DFT results

Crystal	Space group	System	Theory	N(E) within ~0.2 eV of E_F [states/eV per atom]
HfTi2Se6	C2/m	-2.4% biaxial strain in the (001) plane, other dimensions held	v2-sregTM	0.155